DFT results

Ru(0001) slab with H adatoms in threefold fcc sites at full monolayer coverage, surface Ru atom (bonded to 3 H and 9 Ru, and to Al of the adsorbate; level with the adsorbate-free surface's top heavy atom) beside intact adsorbed AlH3(NMe3), adsorbed at a surface density of 0.99 × 10¹⁴ per cm²
functional: r2SCAN+rVV10
shortest bond length Ru-H: 1.84 Å
longest bond length Ru-H: 1.88 Å
shortest bond length Ru-Ru: 2.62 Å
longest bond length Ru-Ru: 2.76 Å
bond length Ru-Al (to the adsorbate): 2.71 Å